Task: estimate the HSE06 ΔSCF on r2SCAN+rVV10 geometries result for a surface O atom (bonded to H and 2 Hf; donating an H bond to S; 0.1 Å above the adsorbate-free surface's top heavy atom) beside reacted EtSH (split into C2H5S (on Hf) and H (on O)) on clean (-111)-oriented monoclinic HfO$_{2}$ surface (coverage 0.76 per nm²) (remark: its lab check passed, but had no case like this; other products may be lower).
Answer: O 1s BE (vs. E$_{vac}$ of the adsorbate-free surface, one-point calibration to experiment) 536.83 eV and ΔBE(O 1s) vs. the substrate peak 1.35 eV

Q: What does PBEsol ΔSCF on r2SCAN+rVV10 geometries give for a surface O atom (bonded to H and Si, and to Hf of the adsorbate; level with the adsorbate-free surface's top heavy atom) beside the adsorbed product of the step O-Hf(OMe)3* → O-HfH(OMe)2* + H2C=O (earlier: Hf(OMe)4 monomer binds at O-H and loses OMe as MeOH) on (101) surface of α-cristobalite SiO$_{2}$ with a single-silanol density of 4.9 nm⁻² (coverage 0.61 per nm²) (remark: its lab check passed, but had no case like this; the product may have lower forms)?
A: The O 1s BE (vs. E$_{vac}$ of the adsorbate-free surface, one-point calibration to experiment) is 539.55 eV and the ΔBE(O 1s) vs. the substrate peak is 1.61 eV.

Task: estimate the HSE06 ΔSCF on r2SCAN+rVV10 geometries result for an O atom (bonded to C, and to Al of the surface) of intact adsorbed hexafluoroacetylacetone (enol) on a-Al$_{2}$O$_{3}$ with OH coverage of 7.2 nm⁻² (coverage 0.90 per nm²) (remark: its lab check passed, but had no case like this; one small patch, and a learned potential made the glass; the surface is metastable, as it has a lower form).
Answer: O 1s BE (vs. E$_{vac}$ of the adsorbate-free surface, one-point calibration to experiment) 537.71 eV and ΔBE(O 1s) vs. the substrate peak 1.72 eV

Q: What does r2SCAN ΔSCF on r2SCAN+rVV10 geometries give for a surface O atom (bonded to Ga, and to Mo of the adsorbate; 0.5 Å below the adsorbate-free surface's top heavy atom; one of 2 alike) beside the adsorbed product of the step O-H* + O-MoO2Cl* → (O)2MoO2* + HCl (earlier: MoO2Cl2 binds at O-H and loses Cl as HCl) on a-InGaZnO$_{4}$ with OH coverage of 6.9 nm⁻² (coverage 0.86 per nm²) (remark: its lab check passed, but had no case like this; one small patch, and a learned potential made the glass; the surface is metastable, as it has a lower form; the product may have lower forms)?
A: The O 1s BE (vs. E$_{vac}$ of the adsorbate-free surface, one-point calibration to experiment) is 535.80 eV, the ΔBE(O 1s) vs. the substrate peak is 1.25 eV, the O 1s CLS in the initial-state approximation, relative to the substrate peak is 0.86 eV and the O 1s XPS shift due to final-state effects, measured from the substrate's own peak is 0.39 eV.